post-perovskite MgGeO3 in Cmcm, +2.25% uniaxial strain along [010], other dimensions held; DFT (r2SCAN); average nearest-neighbour interatomic distance: 1.937 angstrom; minimum first-shell distance around O: 1.906 angstrom; longest O–neighbour distance in the first coordination sphere: 2.044 angstrom
B7P2Bi3Sb2 in R3m; DFT-PBEsol; elastic stiffness constant C44: 72.20 GPa; ν (Hill average): 0.199; polycrystalline longitudinal elastic wave velocity v_l: 5.429 km s⁻¹; v_t (polycrystal): 3.327 km s⁻¹; Θ_D (elastic): 425.6 K
SnInAg₁₀ in C2/m, #12; DFT (r2SCAN); volume: 18.1 Å³ per atom
Hf₂TeSe₄S₂ in C2, #5; rVV10 (remark: without LO-TO splitting); highest phonon wavenumber at q = 0 (without LO–TO splitting): 277 cm^-1
Zr₃Sc in P4/mmm, #123; HSE12; DOS within ~0.2 eV of E_F: 0.882 states/eV per atom; avg. Fermi velocity v_F: 3.211 10⁵ m/s
BiMn₂ in P4/nmm, #129; PBEsol+DMFT (remark: not the ground state); largest lasting magnetic moment of any d shell in the paramagnetic regime: 3.736 μB; largest equal-time local magnetic moment of any d shell: 3.833 μB
BaSr3O8 in Immm; hybrid DFT (HSE06); calculated energy gap: 4.45 eV
HgScCsBr₆ in P312, #149, 1 GPa; rMS-RPBEl; volume: 39.9 Å³ per atom
ZnCd₂MgSe₄ in R3m, #160; DFT-PBEsol; calculated energy gap: 0.85 eV
ZrSi2C3 in Imm2; HLE17; electron effective mass m*: 0.41 mₑ
MoW₂Ta in Imm2, #44; DFT (r2SCAN); formation energy from the elements: -0.10 eV/atom
HfSc₂BaO₆ in R3, #146; SevenNet-0 (machine-learned potential); bulk modulus: 127 GPa